First-principles data

* a shorted capacitor of wurtzite Al0.67Sc0.33N (0001) between Pt(111) electrodes, 8 cation planes thick, ordered alloy with zigzag chains of the rarer cation, fcc Pt strained to fit the film, abrupt single-domain model, with 1/3 N removed for each outermost cation at its top interface, polarized toward the top interface: PBEsol on r²SCAN+rVV10 geometries (remark: not checked against measurements; a band edge may be pinned at the Fermi level) shift of the top interface's electron barrier from the stoichiometric interface's -1.75 eV
* clean CoSi2(111) with the surface stacking sequence Si/Co/Si, surface Si atom (bonded to 3 Co and 3 Si, and to N of the adsorbate; 0.1 Å below the adsorbate-free surface's top heavy atom) beside intact adsorbed N2H4, at a coverage of 0.91/nm²: r²SCAN ΔSCF on r²SCAN+rVV10 geometries (remark: its lab check passed, but had no case like this) core-level Si 2p3/2 binding energy (from the Fermi level, calibrated to one measured line) 99.43 eV, core-level Si 2p3/2 binding-energy shift (relative to the substrate's own line) 0.04 eV, initial-state part of the Si 2p3/2 shift (relative to the substrate's own line) 0.04 eV, final-state (screening) part of the Si 2p3/2 shift (relative to the substrate's own line) 0.00 eV
* Zn grain boundary diffusion along the Σ9 (221)[1-10] symmetric tilt boundary in fcc Cu: DFT (r2SCAN) (remark: this method missed its lab check) activation energy including any defect formation (along [1-10]) 0.94 eV, activation energy including any defect formation (along [11-4]) 0.97 eV, activation energy in the easiest direction minus the bulk's -0.97 eV, activation energy in the easiest direction minus the bulk's, plus the segregation energy -1.02 eV
* the gas-phase dissociative ionization e⁻ + SiH3(SH) → SiH3⁺ + SH + 2 e⁻: CCSD(T)//ωB97X-D3(BJ) (remark: not checked against measurements) thermochemical threshold energy at 0 K 11.79 eV
* Co (space group P6_3/mmc, No. 194), open ledge with line direction [1-100] on the (0001)-oriented surface, stepped (11-24) face without reconstruction, monolayer steps, 2.5 Å terrace width, two alternating step edges averaged: LDA on rescaled PBEsol geometries (remark: such dipoles came out smaller than the few measured ones) step dipole moment per period (positive if it lowers the work function) 0.241 D
* gaseous In(C2H5)3: rev-vdW-DF2//r²SCAN+rVV10 (remark: only r2SCAN+rVV10 has a lab check's verdict) dimerisation energy (per dimer, negative if bound) -0.40 eV
* amorphous SiO2 with 4.1 OH per nm², band of the Si-O stretch of O bonded to Hf and Si (the higher in wavenumber of 2 such; one mode per cell) at the reacting site after the step O-H* + O-Hf(NEtMe)3* → (O)2Hf(NEtMe)2* + HNEtMe (earlier: Hf(NEtMe)4 binds at O-H and loses NEtMe as HNEtMe), 1.5 nm² cell: DFT-PBEsol (remark: one small patch, and a learned potential made the glass; the product may have lower forms) mean length of the stretching bonds 1.620 Å
* rhodium interstitial in amorphous Al2O3, total charge 0, sample mean over the set of cells: DFT (r2SCAN) (remark: a learned potential made the glass) Bader charge of Rh (at the transition state of migration) -0.20 e, net spin moment (at the transition state of migration) 1 μB, distance from Rh to its nearest atom (at the transition state of migration) 2.11 Å, strain energy of the glass (at the transition state of migration) 2.43 eV